Calculated properties

According to at 0 K, r2SCAN, tetragonal Na3PS4 in P-421c has a largest component of the clamped Pockels tensor of 2.61 pm/V, a clamped n³r along the optimal direction of 19.9 pm/V and a highest ratio of constant-strain n³r to relative permittivity along the field of 2.22 pm/V.
According to at 0 K, r2SCAN, Ag2TaNbO6 in R3 has a largest component of the clamped Pockels tensor of 49.52 pm/V, a clamped n³r along the optimal direction of 717.7 pm/V and a highest ratio of constant-strain n³r to relative permittivity along the field of 10.49 pm/V.
At the at 0 K, r2SCAN level, trigonal NaLiZnS2 in P3m1 shows a largest component of the clamped Pockels tensor of 2.06 pm/V, a clamped n³r along the optimal direction of 19.4 pm/V and a highest ratio of constant-strain n³r to relative permittivity along the field of 2.10 pm/V.
According to at 0 K, the Pockels tensor, orthorhombic InBF4 in Pnma has a largest component of the clamped Pockels tensor of 0.00 pm/V, a highest ratio of constant-strain n³r to relative permittivity along the field of 0.00 pm/V and a clamped n³r along the optimal direction of 0.0 pm/V.
According to at 0 K, PBE, monoclinic LiBeB2N3 in C2 has a largest component of the clamped Pockels tensor of 6.84 pm/V, a maximum clamped electro-optic figure of merit n³r of 60.5 pm/V and a highest ratio of constant-strain n³r to relative permittivity along the field of 7.17 pm/V.
According to at 0 K, the Pockels tensor, monoclinic K3AlO3 in C2/m has a largest component of the clamped Pockels tensor of 0.00 pm/V, a best-direction ratio of clamped n³r to the dielectric constant along the field of 0.00 pm/V and a maximum clamped electro-optic figure of merit n³r of 0.00 pm/V.
According to at 0 K, r2SCAN+rVV10, monoclinic Mg3TaON3 in Cm has a largest component of the clamped Pockels tensor of 158.90 pm/V, a clamped n³r along the optimal direction of 2975.5 pm/V and a highest ratio of constant-strain n³r to relative permittivity along the field of 21.79 pm/V.
According to at 0 K, r2SCAN, tetragonal BaNbO2N in P4mm has a largest component of the clamped Pockels tensor of 18.91 pm/V, a maximum clamped electro-optic figure of merit n³r of 236.4 pm/V and a best-direction ratio of clamped n³r to the dielectric constant along the field of 7.64 pm/V.
At the at 0 K, r2SCAN level, cubic Na3PSe4 in I-43m shows a largest component of the clamped Pockels tensor of 4.32 pm/V, a clamped n³r along the optimal direction of 44.0 pm/V and a highest ratio of constant-strain n³r to relative permittivity along the field of 3.87 pm/V.
At the at 0 K, r2SCAN level, monoclinic SnWO4 in Pc shows a largest component of the clamped Pockels tensor of 12.69 pm/V, a clamped n³r along the optimal direction of 139.8 pm/V and a highest ratio of constant-strain n³r to relative permittivity along the field of 6.11 pm/V.
According to at 0 K, r2SCAN, orthorhombic LiNbO3 in Pna21 has a largest component of the clamped Pockels tensor of 28.68 pm/V, a maximum clamped electro-optic figure of merit n³r of 296.1 pm/V and a best-direction ratio of clamped n³r to the dielectric constant along the field of 6.86 pm/V.
According to at 0 K, r2SCAN, AgCdVO4 in P1 has a largest component of the clamped Pockels tensor of 5.05 pm/V, a maximum clamped electro-optic figure of merit n³r of 49.8 pm/V and a best-direction ratio of clamped n³r to the dielectric constant along the field of 2.87 pm/V.
According to at 0 K, r2SCAN, monoclinic CsTaB2O6 in Cm has a largest component of the clamped Pockels tensor of 58.95 pm/V, a clamped n³r along the optimal direction of 348.3 pm/V and a highest ratio of constant-strain n³r to relative permittivity along the field of 10.31 pm/V.
According to at 0 K, PBEsol, rhombohedral NaLiMg2H6 in R3 has a largest component of the clamped Pockels tensor of 1.61 pm/V, a maximum clamped electro-optic figure of merit n³r of 12.4 pm/V and a highest ratio of constant-strain n³r to relative permittivity along the field of 0.96 pm/V.
According to at 0 K, r2SCAN, rhombohedral SiS2 in R3 has a largest component of the clamped Pockels tensor of 3.67 pm/V, a clamped n³r along the optimal direction of 33.1 pm/V and a highest ratio of constant-strain n³r to relative permittivity along the field of 5.35 pm/V.
At the at 0 K, r2SCAN+rVV10 level, MoO3·2H2O in P1 shows a largest component of the clamped Pockels tensor of 93.73 pm/V, a maximum clamped electro-optic figure of merit n³r of 703.8 pm/V and a best-direction ratio of clamped n³r to the dielectric constant along the field of 31.59 pm/V.
At the at 0 K, r2SCAN level, orthorhombic LaBiS2Cl2 in Pmn21 shows a largest component of the clamped Pockels tensor of 5.85 pm/V, a clamped n³r along the optimal direction of 68.8 pm/V and a highest ratio of constant-strain n³r to relative permittivity along the field of 6.73 pm/V.
According to at 0 K, r2SCAN, rhombohedral Na2Nb4O11 in R3c has a largest component of the clamped Pockels tensor of 81.71 pm/V, a maximum clamped electro-optic figure of merit n³r of 1047.4 pm/V and a best-direction ratio of clamped n³r to the dielectric constant along the field of 10.24 pm/V.
At the at 0 K, r2SCAN level, orthorhombic Cs2V4O11 in Pmm2 shows a largest component of the clamped Pockels tensor of 10.32 pm/V, a maximum clamped electro-optic figure of merit n³r of 64.4 pm/V and a best-direction ratio of clamped n³r to the dielectric constant along the field of 5.45 pm/V.
According to at 0 K, the Pockels tensor, trigonal Ba3O(OH)4 in P-3m1 has a largest component of the clamped Pockels tensor of 0.00 pm/V, a best-direction ratio of clamped n³r to the dielectric constant along the field of 0.00 pm/V and a maximum clamped electro-optic figure of merit n³r of 0.00 pm/V.
At the at 0 K, r2SCAN level, InAlTe3 in Cc shows a largest component of the clamped Pockels tensor of 10.32 pm/V, a maximum clamped electro-optic figure of merit n³r of 249.7 pm/V and a best-direction ratio of clamped n³r to the dielectric constant along the field of 20.46 pm/V.
According to at 0 K, r2SCAN, BaNbO3F in Cmc21 has a largest component of the clamped Pockels tensor of 69.01 pm/V, a clamped n³r along the optimal direction of 547.5 pm/V and a highest ratio of constant-strain n³r to relative permittivity along the field of 10.56 pm/V.
At the at 0 K, r2SCAN level, TlBi3O4Cl2 in Amm2 shows a largest component of the clamped Pockels tensor of 6.26 pm/V, a highest ratio of constant-strain n³r to relative permittivity along the field of 2.45 pm/V and a clamped n³r along the optimal direction of 71.4 pm/V.
According to at 0 K, r2SCAN, Na2Ta2O5F2 in P21 has a largest component of the clamped Pockels tensor of 16.39 pm/V, a highest ratio of constant-strain n³r to relative permittivity along the field of 2.75 pm/V and a clamped n³r along the optimal direction of 117.4 pm/V.
At the at 0 K, PBEsol level, monoclinic KVWO6 in Cc shows a largest component of the clamped Pockels tensor of 48.75 pm/V, a maximum clamped electro-optic figure of merit n³r of 536.6 pm/V and a highest ratio of constant-strain n³r to relative permittivity along the field of 18.13 pm/V.
According to at 0 K, r2SCAN, rhombohedral K2TaNbO6 in R3m has a largest component of the clamped Pockels tensor of 58.23 pm/V, a clamped n³r along the optimal direction of 628.3 pm/V and a highest ratio of constant-strain n³r to relative permittivity along the field of 11.53 pm/V.
At the at 0 K, r2SCAN level, zinc-blende GaAs in F-43m shows a largest component of the clamped Pockels tensor of 2.69 pm/V, a maximum clamped electro-optic figure of merit n³r of 107.3 pm/V and a best-direction ratio of clamped n³r to the dielectric constant along the field of 7.87 pm/V.
At the at 0 K, the Pockels tensor level, NH4La(SO4)2 in P21/m shows a largest component of the clamped Pockels tensor of 0.00 pm/V, a highest ratio of constant-strain n³r to relative permittivity along the field of 0.00 pm/V and a clamped n³r along the optimal direction of 0.0 pm/V.
According to at 0 K, r2SCAN, rhombohedral RbGeBr3 in R3c has a largest component of the clamped Pockels tensor of 39.69 pm/V, a maximum clamped electro-optic figure of merit n³r of 323.6 pm/V and a best-direction ratio of clamped n³r to the dielectric constant along the field of 29.33 pm/V.
According to at 0 K, r2SCAN, rhombohedral NaOCN in R3m has a largest component of the clamped Pockels tensor of 0.71 pm/V, a maximum clamped electro-optic figure of merit n³r of 3.0 pm/V and a best-direction ratio of clamped n³r to the dielectric constant along the field of 0.58 pm/V.
According to at 0 K, r2SCAN+rVV10, tetragonal K2NaSbSe4 in I-42m has a largest component of the clamped Pockels tensor of 7.42 pm/V, a maximum clamped electro-optic figure of merit n³r of 77.1 pm/V and a best-direction ratio of clamped n³r to the dielectric constant along the field of 9.66 pm/V.
According to at 0 K, the Pockels tensor, tetragonal Cs2ZrO2F2 in I4/mmm has a largest component of the clamped Pockels tensor of 0.00 pm/V, a best-direction ratio of clamped n³r to the dielectric constant along the field of 0.00 pm/V and a maximum clamped electro-optic figure of merit n³r of 0.00 pm/V.